Compound  Space group  System  Functional  Remark  Result  expt.
TiGeSb  P4/nmm  (100) surface, 3.7 Å film  PBEsol  -  density of states within about 0.2 eV of the Fermi level 0.891 states/eV per atom  -
Zn3CdO4  P-43m  -  MACE-MPA-0 (machine-learned potential)  -  transverse speed of sound in a polycrystal 2.391 km/s; elastic Debye temperature 337.5 K  -
NiCu2(100) slab  C2/m  thickness t = 15.2 Å  PBE  -  surface energy 1.95 J/m2  -
B1 LiCl(110) slab  -  thickness t = 3.6 Å  MS2  -  electron affinity 1.48 eV  -
NiCu3(11-20) slab  R-3m  thickness t = 7.5 Å  r2SCAN  doubtful  work function 4.36 eV  -
epsilon-Ti2N(100) slab  -  thickness t = 7.4 Å  PBE  -  work function 3.28 eV  -
Cu3Au-type Pt3Zn  -  -  PBEsol  -  density of states within about 0.4 eV of the Fermi level 0.755 states/eV per atom  -
ilmenite-type LiAsO3  R-3  chlorine at the oxygen position (ClO), 1 out of 24  r2SCAN  doubtful: the cells may differ in a second way, such as a distortion that only some of them made, so their differences needn't come from the stated change  lattice constant a 4.925 Å; lattice constant c 15.08 Å; mean distance from the doped site to its 3 nearest neighbours 2.458 Å; change in volume per atom 7.963 %  -
chalcopyrite MgSnAs2(110) slab  I-42d  thickness t = 8.7 Å  PBEsol+D3(BJ)  -  ionization energy 5.15 eV  -
HfWO4(010) slab  Cmmm  thickness t = 6.9 Å  r2SCAN  -  mean distance to the nearest neighbour 1.956 Å; distance between the film's outermost nuclei 6.214 Å; shortest distance between two atoms 1.869 Å  -
CeCu2SiGe(100) slab  I4mm  thickness t = 4.1 Å  PBEsol  -  spin polarisation near the Fermi level 74.72 %  -
Cd2Zn3S3Se2(11-20) slab  R3m  thickness t = 3.9 Å  LDA  -  mean distance to the nearest neighbour 2.319 Å; distance between the film's outermost nuclei 2.480 Å; shortest distance between two atoms 2.216 Å  -
Ga3As2Sb(010) slab  Cc  thickness t = 3.6 Å  BLYP  -  calculated smallest direct gap 1.797 eV  -
L12 Ni3Fe(111) slab  Pm-3m  thickness t = 6.0 Å  LDA  doubtful  spin polarisation near the Fermi level -56.26 %  -
Be5Hf  P6/mmm  neutral beryllium on the hafnium site (BeHf), supercell size: 54 atoms, chemical potential limit: Be-rich  PBE  -  formation energy 1.28 eV  -
wurtzite CdS  P63mc  (11-20) surface, 6.2 Å film  PBEsol+D3  -  electron affinity 3.73 eV  CdS (P63mc): electron affinity = 4.5 eV (approximate value)
rutile TiO2  P42/mnm  nitrogen at the oxygen position (NO), 1 out of 16  PBEsol  -  lattice constant a 4.602 Å; lattice constant c 2.950 Å; mean distance from the doped site to its 3 nearest neighbours 1.989 Å; change in volume per atom 0.680 %  -
Sn2Ge2HfSi3O16  Pmm2  -  SevenNet-l3i5 (machine-learned potential)  -  highest zone-centre vibration of the computed cell 909.9 cm⁻¹  -
ZrNb3  Cmmm  -  PBEsol  -  density of states within about 0.2 eV of the Fermi level 1.595 states/eV per atom; mean Fermi velocity 3.599 10⁵ m/s  -
SrAlGe(11-20) slab  P-6m2  thickness t = 4.3 Å  LDA  -  density of states within about 0.2 eV of the Fermi level 0.998 states/eV per atom  -
RuNiGeSi  P21  gold at the ruthenium position (AuRu), 12.5% Au doping  r2SCAN  -  lattice constant a 4.677 Å; lattice constant b 4.669 Å; lattice constant c 4.723 Å; mean distance from the doped site to its 13 nearest neighbours 2.752 Å; change in volume per atom 1.558 %  -
As4TeSe5  -  two-dimensional (2D) nanosheet  PBEsol  -  energy of mixing from As2Se3 and As2Te3 as such sheets 7.951 meV/atom  -
tetragonal SrTiO3(100) slab  I4/mcm  thickness t = 5.5 Å  PBEsol  -  electron affinity 2.40 eV  SrTiO3 (perovskite, Pm-3m): electron affinity = 4.1 eV
MgHgZn2O4(11-20) slab  P3m1  thickness t = 5.0 Å  PBE  -  ionization energy 5.63 eV  -
GeSi9  Cm  neutral lithium interstitial (Li_i), supercell size: 30 atoms, chemical potential limit: Si-rich  PET-MAD-S 1.6 (machine-learned potential)  -  formation energy -0.09 eV  -
Sb2Se3  Pnma  two-dimensional (2D) nanosheet, 3 ML  PBE+D3(BJ)  -  cleavage energy 0.56 J/m2  -
Ge3N4  I-43d  neutral vacant nitrogen site (VN), 28-atom simulation cell  PBEsol  -  net spin moment of the cell 0.926 μB; largest spin moment on one atom 0.193 μB  -
NbTaV2O8  Pm  -  SevenNet-0 (machine-learned potential)  -  volume 11.7 Å³/atom  -
Ba2SrTi3O9  P4mm  neutral vacant oxygen site (VO) (site 6 of 6), 30-atom supercell, referenced to the pure elements  SevenNet-0 (machine-learned potential)  -  formation energy 4.84 eV  -
IrCo6(10-11) slab  R-3  thickness t = 12.5 Å  PET-OMat-S (machine-learned potential)  -  surface energy 2.54 J/m2  -
Rb2KScH6  Fm-3m  -  PET-MAD-S 1.6 (machine-learned potential)  without LO-TO splitting  highest zone-center phonon frequency 1497 cm-1  -
Sn2Ge2Te3Se  Cm  -  PBE  -  formation energy -0.25 eV/atom  -